Computed values

Crystal & Symmetry & Theory & Remark & Conduction-band effective mass [m_0] \\
\hline
KLiTlSb & R3m & rSCAN & - & 0.29 \\
AuAsO4 & I-4 & TASK & doubtful & 5.89 \\
Cs2AgAuCl4F2 & Fmmm & DFT-PBEsol & doubtful: two programs disagree under PBEsol & 0.30 \\
TiSnPtSe6 & P312 & r²SCAN+rVV10 & doubtful & 1.11 \\